In2GaSb3 (P3m1), neutral lithium interstitial (Li_i), 24-atom cell, from the pure elements
functional: MACE-MPA-0 (machine-learned potential)
defect formation energy: -0.29 eV

beta-Si3N4(0001) slab, 7.3 Å film
functional: PET-OMat-S+D3(BJ) (machine-learned potential)
surface energy: 3.12 J/m2
experimental value: Si3N4 (phase not stated): mean surface energy 1.8 J/m² (clean powder)

delta-HfN(001) slab, 6.8 Å film
functional: DFT (PBE)
D(E) averaged from about 0.2 eV below to about 0.2 eV above E_F: 0.337 states/eV per atom

Rh3Si2 (P-3m1), neutral silicon vacancy defect (Vac_Si), under -1% of biaxial strain in the (0001) plane, 30-atom cell, Si-rich
functional: DFT (PBEsol)
remark: doubtful
defect formation energy: 3.92 eV

ordered Hf0.5Ti0.5O2 (I-4m2), titanium-site niobium (Nb_Ti), under -1.6% of biaxial strain in the (001) plane, 1 in 5
functional: PBE+U
remark: doubtful
net spin magnetization integrated over the cell: 0.125 Bohr magnetons
maximum spin magnetic moment on a single atom: 0.031 Bohr magnetons

NbN, (11-20) surface slab, about 7 Å thick, with V for the outermost Nb
functional: optB86b-vdW
electron work function: 4.31 eV

Si3C (P-4m2), neutral carbon vacancy defect (Vac_C), under +1.2% of biaxial strain in the (001) plane, 32-atom cell, C-rich
functional: MACE-MPA-0 (machine-learned potential)
remark: doubtful
defect formation energy: 0.67 eV

ordered CrBr0.5Cl2.5, two-dimensional crystal
functional: DFT (PBEsol)
remark: doubtful
ionization potential: 6.29 eV

GeSiO4 (Pc), (010) surface, 5.1 Å film
functional: DFT (PBEsol)
surface energy: 0.69 J/m2

ordered Ge0.625Si0.375 (Cm), silicon-site phosphorus (P_Si) (site 5 of 6), 16.7% P
functional: DFT (PBE)
theoretical HOMO-LUMO energy gap ΔE_HL: 0.000 eV

L12 YPt3 (Pm-3m)
functional: DFT (PBEsol)
a-axis lattice constant: 4.061 angstrom
experimental value: a = 4.075 Å (ordered Cu3Au type)

wurtzite AlSb(10-10) slab (P63mc), 7.5 Å film
functional: DFT (PBEsol)
ionization potential: 4.94 eV
experimental value: AlSb (F-43m): ionisation energy 5.2 eV